HSE06 on r2SCAN geometries run on reduced-density amorphous InGaZnO4 (ρ = 5.24 g cm⁻³), O atom (bonded to 2 In and 2 Zn; 3.21 Å from the defect) at an O vacancy holding one H (charge -1; as H on metal; the missing O was bonded to 2 In and 1 Zn; nearest metals In at 1.5 Å, In at 1.8 Å, Zn at 2.1 Å, Ga at 3.3 Å and Zn at 3.5 Å) (remark: such values missed their lab check; a learned potential made the glass; it may ionize in a larger cell; metals trap two of the electrons, and in HSE06 such forms are almost never as stable as charge +1) finished: electric quadrupole coupling constant C_Q of the O-17 nucleus = -4.11 MHz
RPBE//rev-vdW-DF2 run on C(CH2)CCCHCH(O) ring adsorbed on Ir(100) (remark: the same calculation in rev-vdW-DF2 missed its lab check) finished: E_f [CH4(g)/H2O(g)/H2(g) reference] = 8.94 eV
PBEsol ΔSCF on r2SCAN+rVV10 geometries run on a-Al2O3 (7.2 F/nm²), Mg atom (bonded to 6 C, and to 2 F of the surface) of intact adsorbed MgCp2, θ = 0.90 nm⁻² (remark: not checked against measurements; one small patch, and a learned potential made the glass; the surface is metastable, as it has a lower form; partly dissociated, with a bond stretched by over 18%; a bond of the surface opens) finished: Mg 2p3/2 binding energy shift with respect to the Mg atom bonded to 10 C in MgCp2 vapour = 0.79 eV
HSE06 run on o-hafnium(IV) oxide (Pca2_1), nearest-neighbor Al_{Hf}–Ta_{Hf} pair, charge -1, spin 1/2, about C1 symmetry, nucleus: O with 1 Ta at 2.04 Å and 2 Hf at 2.10 to 2.15 Å, 2.04 Å from the atom with the most spin (remark: the electron may be partly the host's own) finished: ¹⁷O A_iso = 3.76 MHz, uniaxial hyperfine constant b of the oxygen-17 nucleus (A∥ = a + 2b) = -4.19 MHz, CQ(¹⁷O) = 2.71 MHz, quadrupolar asymmetry parameter ηQ = 0.13, net spin within the atom's Voronoi cell = 0.045 electrons, l = 1 component of the spin population in the atom's PAW sphere = 0.006 electrons
r2SCAN+rVV10 run on Ca-doped wurtzite ZnO with Ca on 50% of cation sites, 0 GPa, Zn24Ca24O48 quasirandom supercell, single configuration, one polar domain (remark: not checked against measurements) finished: piezoelectric stress constant e33 = 2.35 C/m², piezoelectric stress constant e31 = -0.48 C/m², piezoelectric stress constant e15 = -0.21 C/m², e31,f = -2.39 C/m²
r²SCAN run on 2H-tungsten(IV) sulfide (P6_3/mmc), nearest-neighbor N_{S}–Vac_{S} pair, 2H polytype, at the measured lattice, charge -1, C1 symmetry, local vibrational mode: the 3rd highest of 4 finished: wave number within the harmonic approximation = 551 1/cm, ν̃_harm (¹⁴N → ¹⁵N at the defect's N) = 533 1/cm
harmonic transition-state theory on rev-vdW-DF2 run on reaction MoH2Cp2* → MoHCp2* + H* on Mo(110) (remark: this method missed its lab check on barriers; an adsorbate's ring lies on the surface, and has nearly left its metal; it probably has a faster way to split) finished: log10(kf/s⁻¹) at 200 °C = 12.2, log10(kf/s⁻¹) at 300 °C = 12.3, log10(kf/s⁻¹) at 400 °C = 12.5, log10 of the backward rate constant in site⁻¹ s⁻¹ at 300 °C and unit coverages = 10.3
RPBE run on diffusion of the interstitial N along the coincidence interface of RuAl(110) with Ta-terminated WC-type TaN(0001), coincidence-site match of 6:10 surface cells, θ = 24.7°, TaN strain 1.6%, -0.5% (remark: the same calculation in r2SCAN missed its lab check; an idealized interface) finished: activation energy for migration along [001] = 1.70 eV, activation energy for migration along [1-10] = 1.70 eV, migration barrier along the easiest direction, referenced to bulk = 0.06 eV, migration barrier in the easiest direction minus the bulk's, plus the segregation energy = -1.46 eV
HSE06 run on diamond-cubic Ge (Fd-3m), Al on Ge's site next to N on Ge's site, at the measured lattice, charge -2, Cs symmetry, local vibrational mode: the 3rd highest of 5 (remark: the cell may be too small) finished: harmonic mode frequency ω (64-site supercell, Brillouin zone sampled at one point) = 351 1/cm
PBEsol ΔSCF on r2SCAN geometries run on ZrSiO4 (I41/amd), vacancy of Zr next to interstitial H, charge -1, atom: Zr with 7 O at 1.98 to 2.24 Å, 3.6 Å from the defect (remark: such values missed their lab check, which had only other elements) finished: ΔEB(Zr 3d) relative to the perfect crystal = -0.44 eV
r²SCAN run on amorphous In-Zn oxide (In:Zn = 1:5), O atom (bonded to 1 In and 2 Zn; 3.62 Å from the defect) at an O vacancy holding one H (charge -1; as H on metal; the missing O was bonded to 4 Zn; nearest metals Zn at 1.7 Å, Zn at 1.8 Å, Zn at 1.9 Å, Zn at 2.1 Å and Zn at 3.2 Å) (remark: not checked against measurements; a learned potential made the glass; it may ionize in a larger cell; metals trap two of the electrons, and in HSE06 such forms are almost never as stable as charge +1; without the cell's charged background, about 0.2 eV higher per unit of positive charge; with the core hole its sign may differ) finished: O 1s BE shift (initial state only) vs. mean O BE of the defect-free film = -0.43 eV, O 1s binding energy shift in the initial-state approximation, relative to the same atom without the defect = -0.13 eV
ωB97M-V/SMD//B3LYP-D4 with 12 explicit outer waters and a learned potential's vibrations run on aqueous conversion of [Ca(C6H6O7)(H2O)5] (dodecahedral, singlet, ligand bound by 1 alcohol OH and 2 carboxyl O, protonated at carboxyl O and coordinated alcohol O) to [Ca(C6H6O7)(H2O)6] (capped octahedral, singlet, ligand bound by 1 carboxyl O, protonated at alcohol O and carboxyl O), balanced by liquid water; ligand, in any protonation state: citrate (remark: not checked against measurements; unsure by about 10 kJ/mol) finished: ΔG° at 25 °C = 9.0 kJ/mol
HISS run on interstitial O near the interface of Al2O3 on GaN(0001), 5.9 Å into the GaN from interface 1, the Ga face, (0001), of GaN against Al2O3, bonded to 4 Ga at charge +2, bonded to 3 Ga + 1 N at charge 0, Fermi level at the VBM of GaN, against O2 molecules (remark: one site in one model; not checked against measurements) finished: formation energy, charge state 0 = 1.70 eV
r2SCAN molecular dynamics run on pristine (100) facet of MgO, one impact of a neutral 35 eV Ar atom, incident along the normal, aimed at a point 0.1 Å from the highest Mg atom, on a line that passes 0.10 Å from Mg at the top and 0.09 Å from O 2.1 Å below the top, slab at 0 K, depths below the host's highest atom, negative above it (remark: one trajectory, not a mean) finished: projectile depth after 45.4 fs = -0.81 angstrom, projectile depth after 79 fs = -1.39 angstrom, projectile depth after 97.8 fs = -2.04 angstrom, projectile depth after 113.9 fs = -2.66 angstrom, projectile depth after 149 fs = -4.06 angstrom, projectile depth after 166.3 fs = -4.74 angstrom
r2SCAN+rVV10 run on perovskite superlattice with SrTiO3 and LaScO3 layered parallel to the (001) plane, alternating 1 and 1 cation planes, zero stress, space group Pc (remark: not checked against measurements) finished: average distance from Sc to its bonded neighbors = 2.071 angstrom, shortest Sc bond length = 2.025 angstrom, effective number of neighbours coordinating scandium = 5.9, largest scandium shift from the ideal position = 0.07 angstrom, largest oxygen shift from the ideal position = 0.52 angstrom
r²SCAN run on ZrN (Fm-3m), in tension along [221], other stresses relaxed finished: bond distance r_Zr–N (bond with the largest elongation, ε_tensile = 0%) = 2.293 angstrom, bond distance r_Zr–N (bond with the largest elongation, ε_tensile = 1%) = 2.299 angstrom, bond distance r_Zr–N (bond with the largest elongation, ε_tensile = 2.5%) = 2.307 angstrom, bond distance r_Zr–N (bond with the largest elongation, ε_tensile = 5%) = 2.324 angstrom, bond distance r_Zr–N (bond with the largest elongation, ε_tensile = 7.5%) = 2.343 angstrom, bond distance r_Zr–N (bond with the largest elongation, ε_tensile = 10%) = 2.365 angstrom
r²SCAN run on amorphous gallium-zinc oxide (1:1 Ga:Zn), Zn atom (bonded to 4 O; 3.25 Å from the defect) at interstitial H (charge -1; as H on metal; nearest metals Ga at 1.6 Å, Zn at 2.2 Å, Ga at 2.5 Å, Zn at 2.9 Å and Zn at 3.0 Å) (remark: such values missed their lab check; a learned potential made the glass; usually not the lowest form at this charge) finished: C_Q(⁶⁷Zn) = -31.5 MHz, ηQ = 0.50
r²SCAN run on B3 aluminium arsenide, Vac_{As} defect, N↑ − N↓ equivalent to 0 μB at q = +1 and 1 μB at q = 0 (remark: one charge is never the lowest (negative U)) finished: ΔQ in the one-dimensional configuration coordinate diagram (+1/0) = 4.74 amu^½ Å, largest single-atom relaxation between charge states +1 and 0 = 0.29 angstrom
rev-vdW-DF2 run on α-cristobalite SiO2(101) with 4.9 single silanols per nm², band of the O-H stretch of OH bonded to Si (2 modes per cell) at the reacting site after the step La-O-H* + HfCl4 → La-O-HfCl3* + HCl (earlier: LaCp3 binds at O-H and loses Cp as CpH, then H2O replaces the grafted group's Cp with OH, releasing CpH (twice)), 1.6 nm² cell (remark: such values missed their lab check in r2SCAN+rVV10; the product may have lower forms) finished: intensity-weighted ⟨ν̃_harm⟩ = 3671 1/cm
r²SCAN run on amorphous In-Ga-Zn oxide (In:Ga:Zn = 1:3:6), Zn atom (bonded to 4 O; 3.81 Å from the defect) at an O vacancy (charge +2; the missing O was bonded to 2 Ga and 1 Zn; nearest metals Ga at 2.0 Å, Zn at 2.5 Å, Zn at 3.1 Å, Ga at 3.2 Å and Zn at 3.4 Å) (remark: not checked against measurements; a learned potential made the glass; includes a lasting rearrangement of the glass; without the cell's charged background, about 0.2 eV higher per unit of positive charge; with the core hole its sign may differ) finished: Zn 1s BE shift (initial state only) vs. mean Zn BE of the defect-free film = 0.20 eV, Zn 1s binding energy shift in the initial-state approximation, relative to the same atom without the defect = 0.42 eV
binary-encounter-Bethe (BEB) theory on G0W0 levels//ωB97X-D3(BJ) run on gaseous CI, name: iodomethylidyne radical (remark: not checked against measurements) finished: total electron ionization cross section at 70 eV = 7.20 Å², total electron ionization cross section at 100 eV = 6.69 Å², total electron ionization cross section at 200 eV = 4.96 Å², total electron ionization cross section at 500 eV = 2.76 Å², total electron ionization cross section at 1000 eV = 1.64 Å²
r²SCAN run on wurtzite gallium mononitride (P6_3mc), nearest-neighbor Zn_{Ga}–Be_{i} pair, charge +1, Cs symmetry, local vibrational mode: the 7th highest of 7, in a phonon gap (remark: its lab check passed, but had no case like this) finished: change in harmonic vibrational frequency upon ¹⁵N labeling of one ¹⁴N located 1.75 Å from the Be of the defect = -6.6 1/cm
HSE06 run on rutile SnO2 (P42/mnm), Ag on Sn's site, charge 0, spin 1/2, about C2h symmetry, nucleus: Sn with 6 O at 2.02 to 2.07 Å, 3.74 Å from the atom with the most spin, mean of 2 alike (remark: the isotropic part lacks core polarization) finished: a_iso(¹¹⁹Sn) = 84.2 MHz, anisotropic ¹¹⁹Sn hyperfine coupling constant b (A∥ = a + 2b) = -4.25 MHz
r2SCAN+rVV10//rev-vdW-DF2 run on elementary step CHOH* + * → COH* + H* on Rh(100) (remark: not checked against measurements) finished: ΔE_rxn (species adsorbed separately) = -0.82 eV
LAK on r2SCAN geometries run on amorphous oxide with a metal composition of In:Ga:Zn = 2:3:1, O atom (bonded to 1 In and 2 Ga; 3.29 Å from the defect) at an O vacancy (charge +2; the missing O was bonded to 2 In and 2 Ga; nearest metals Ga at 2.4 Å, In at 2.5 Å, Ga at 2.6 Å, In at 2.9 Å and In at 3.6 Å) (remark: such values missed their lab check; a learned potential made the glass) finished: electric quadrupole coupling constant C_Q of the O-17 nucleus = 6.23 MHz
HSE06 on r2SCAN+rVV10 geometries run on Y,W-codoped polar orthorhombic ZrO2 (Pca2₁) with 12.5% Y and 6.25% W on the cation sites, 0 GPa, one Zr26Y4W2O64 quasirandom supercell, spatially uniform +P to −P switching, cross-plane oxygen motion through Pbcm (remark: not checked against measurements) finished: barrier height for polarization switching = 188.1 meV per formula unit
HSE06 band edges on the r2SCAN+rVV10 line-up run on shorted capacitor of monoclinic (P21/c) HfO2 (001) between RuAl(110) electrodes, 8 cation planes thick, clamped to the polar phase's lattice, twofold axis a along the polar phase's long axis, CsCl-type RuAl strained to fit the film, abrupt single-domain model (remark: this method missed its lab check) finished: electron barrier height averaged over both interfaces = 1.95 eV, hole Schottky barrier φp (top and bottom interface average) = 3.81 eV
r2SCAN+rVV10//rev-vdW-DF2 run on the reaction MoO2Br2* → MoO2Br* + Br* on Si-terminated Mo3Si(110) precovered with 3.7 N(CH3)2 per nm², 1.35 nm² cell (remark: the same calculation in rev-vdW-DF2 missed its lab check on clean surfaces' barriers; the barrier may be too high, as the path starts above the reactants' lowest state; the layer rearranges into a higher form than its reference, and a lower one may exist; the search may have missed a lower arrangement of the layer) finished: Ea,app (from the gas-phase reactant) = -2.23 eV, transition-state energy relative to that on the clean surface, both referenced to the gas phase = 0.83 eV
r²SCAN run on NiSi (nickel monosilicide) (Pnma), defect pair formed by two off-centre C-on-Ni substitutionals, MnP structure, 96-atom host supercell (remark: not checked against measurements; may include binding to the vacancy beside C; the two sharing one site, which wasn't tried, may be lower; the interaction reaches far, so further shells and periodic images may matter) finished: binding energy of the lowest-energy configuration found (positive = attractive) = 1.269 eV
RPBE on r2SCAN geometries run on V atom occupying an Ru site in amorphous Ru70Ta30, mean across local environments, one per site (remark: the same calculation in r2SCAN missed its lab check; a learned potential made the glass; sites were chosen for an easy hop of the host's atom) finished: activation energy of the vacancy hop relative to that of Ru itself (difference in barriers minus vacancy binding) = -0.25 eV
r2SCAN + Landauer transport run on Mo at the (11-21)[1-100] symmetric tilt boundary in hexagonal close-packed Ru, on Ru sites, solute coverage 1.19 atoms/nm² (remark: this method missed its lab check on pure metals' clean boundaries; may not be converged) finished: impurity-induced excess boundary resistance (resistance × area) = 0.031 fΩ m², resistance–area product (RA) = 0.427 fΩ m², mean electron reflectance = 40.1 %, specific Landauer conductance (per unit area) = 0.9386 ×10¹⁵ S/m²
r2SCAN with HSE06 band edges run on zinc-blende ZnS (F-43m), Na_{Zn} defect (remark: a further charge may be stable; this method missed its lab check) finished: highest thermodynamically stable charge state = 0.00 e, lowest stable charge state = -1 e